Calculated properties

OH-terminated α-cristobalite SiO2(101), 4.9 single SiOH/nm², reaction O-SiH2(NHtBu)* + O3 → O-SiH(NHtBu)(OOOH)* (oxidant's insertion; following O-H* + SiH2(NHtBu)2 → O-SiH2(NHtBu)* + tBuNH2; the grafted Si is bonded to one O of the surface), 1.63 nm² simulation cell by HSE06-D3(BJ)//r2SCAN+rVV10 (remark: not checked against measurements; one determinant describes ozone poorly) → activation energy from the adsorbed state 0.26 eV, energy of the transition state above the separated reactants 0.06 eV, reverse reaction barrier 3.80 eV, overall activation energy, largest rise from any state to a later one 0.26 eV
the reaction cyclo[CCCHCHCHCH]* → CCHCHCHCHC* on Pt(111) by RPBE//rev-vdW-DF2 → transition-state energy relative to the adsorbed reactant 1.39 eV